First-principles data

Si2H6 on Si(100)-(2×1) with each dimer atom capped by a single Cl (coverage 0.85 per nm², reacted: split into SiH3Cl (with Cl from the surface, unbound) and SiH3 (on Si), 1 Si-Si bond opened) was studied in ωB97M-V//r²SCAN+rVV10 (remark: not checked against measurements; other products may be lower), where its reactive chemisorption energy, gas-phase reference (negative = exothermic) equals -0.62 eV.
The reaction O-H* + MoCl5 → O-MoCl4* + HCl at a full inhibitor layer of dichlorodimethylsilane (bound by SiMe2Cl2 + H* → SiC2H6Cl* + HCl; 3.6 per nm²), less one molecule per cell, on amorphous Al2O3 with 7.2 OH per nm² (1.11 nm² cell, gas at 10 Pa) was studied in transition-state theory on r²SCAN+rVV10 (remark: not checked against measurements; one patch of a glass that a learned potential made; the slab has a lower form; with estimated vibrations), where its lg(r_net / s⁻¹) per site, competing pathways excluded, T = 250 °C equals -5.9, its lg(r_net / s⁻¹) per site, competing pathways excluded, T = 400 °C equals -4.8 and its lg(r_net / s⁻¹) per site, competing pathways excluded, T = 550 °C equals -4.1.
Within DFT-PBEsol, the band of the torsion of OH bonded to Si (mixed with the motion of the slab's own bonds; skeletal bend at Si bonded to four O; 5 modes per cell) on α-quartz SiO2(10-10) with 7.6 vicinal silanols per nm² (simulation cell of 1.3 nm²) (remark: not checked against measurements; less sure, as it couples to atoms that were held) is found to have an IR intensity per cell from the dynamic dipole normal to the surface of 26 km/mol.
Within PBE0-D3(BJ)//ωB97X-D3(BJ), the gas-phase dissociative electron attachment e⁻ + Mo(NH2) → Mo + NH2⁻ (remark: not checked against measurements; a structure keeps a stray imaginary mode) is found to have a thermochemical threshold at 0 K of 2.10 eV.
the reaction SiCl* → Cl* + Si* on Si-terminated HfSi(210) (axes b < c < a) was studied in RPBE//rev-vdW-DF2 (remark: not checked against measurements), where its ΔE_rxn (species adsorbed separately) equals -0.55 eV.
the reaction Al(CH3CH(CH2)CH3)2(N(CH3)2)* → Al(CH3CH(CH2)CH3)(N(CH3)2)* + CH3CH(CH2)CH3* on Al-terminated γ-TiAl(110) was studied in r²SCAN+rVV10//rev-vdW-DF2 (remark: the same calculation in rev-vdW-DF2 missed its lab check; the slab's lower magnetic state isn't used), where its Ea from the adsorbed reactant equals 0.02 eV and its saddle-point energy with respect to the gaseous reactant equals -1.97 eV.
Within CCSD(T)//PBE0-D3(BJ), the gas-phase reaction IrCp(C2H4)2 + H2 → IrH(C2H4)2 + CpH (remark: not checked against measurements) is found to have a ΔH(298 K) of reaction of 195.8 kJ/mol.
Within rev-vdW-DF2, Hf_Si in CoSi2(111) (Si termination, depth 4.5 Å) is found to have a signed vertical distance of Hf above the clean slab's top atoms of -4.37 angstrom, an off-site displacement of Hf of 0.16 angstrom, a nearest-neighbor Hf–Co distance of 2.46 angstrom, a nearest-neighbor Hf–Si distance of 2.75 angstrom, a QTAIM charge of Hf of 1.38 e and a max. host atom displacement of 0.42 angstrom.
the reaction AlH2I* → AlHI* + H* on Mo(110) was studied in rev-vdW-DF2 (remark: this method puts whole depositions too far uphill; a bond is so stretched that an adsorbate may be little more than its pieces; an adsorbate has partly split), where its ΔE_rxn (species adsorbed separately) equals -0.07 eV.
Within ωB97M-V//ωB97X-D3(BJ), the gas-phase electron-impact dissociative ionization e + SiH2(NH2)2 → SiH2(NH2)⁺ + NH2 + 2e (remark: not checked against measurements) is found to have a thermochemical threshold at 0 K of 11.18 eV.
CH3NH2 adsorbate on the silicon-terminated (111) face of TiSi2 in the C54 structure was studied in rev-vdW-DF2 (remark: this method missed its lab check), where its adsorption energy, with more negative values meaning stronger binding equals -0.86 eV and its E_f [CH4(g)/NH3(g)/H2(g) reference] equals 0.18 eV.
An O atom (bonded to 2 Ga and 2 Zn; to 1 In and 2 Zn without the defect; 2.82 Å from the defect) at interstitial H (charge -1; as H on metal; nearest metals In at 1.8 Å, Zn at 2.2 Å, Zn at 2.9 Å, Zn at 2.9 Å and Ga at 3.1 Å) in a-In–Ga–Zn–O with cation ratio In:Ga:Zn = 1:3:2 was studied in LAK on r²SCAN geometries (remark: such values missed their lab check; a learned potential made the glass; usually not the lowest form at this charge; includes a lasting rearrangement of the glass), where its C_Q (e²qQ/h) of ¹⁷O equals -2.54 MHz.